Calculated properties

ωB97X-D3(BJ) gives gaseous Ni(CO)3(CNMe) (name: tricarbonyl(methyl isocyanide)nickel) a shortest center-to-ligand Ni-C distance of 1.825 Å, a longest centre–ligand distance r_max(Ni–C) of 1.900 Å, a smallest C–Ni–C bond angle of 108 deg and a widest angle at nickel between two Ni–C bonds of 110 deg.

ωB97X-D3(BJ) gives gaseous Ni(EtCp)F (name: (ethylcyclopentadienyl)fluoronickel) a shortest center-to-ligand Ni-C distance of 2.147 Å, a longest centre–ligand distance r_max(Ni–C) of 2.162 Å, a nickel–fluorine distance of 1.766 Å and a EtCp-Ni-F angle of 169 degrees.

ωB97X-D3(BJ) gives gaseous Ni(MeCp)⁺ (triplet, cation of: (methylcyclopentadienyl)nickel) (remark: a ground state's spin is unsure) a shortest center-to-ligand Ni-C distance of 2.134 Å and a longest centre–ligand distance r_max(Ni–C) of 2.165 Å.

ωB97X-D3(BJ) predicts that gaseous Ni(vtms)(CO)2 (name: dicarbonyl(vinyltrimethylsilane)nickel) has a shortest center-to-ligand Ni-C distance of 1.797 Å, a longest centre–ligand distance r_max(Ni–C) of 2.021 Å, a bond angle ∠(C–Ni–C) of 114 deg, a smallest C-Ni-vtms angle of 121 degrees and a largest C-Ni-vtms angle of 125 degrees.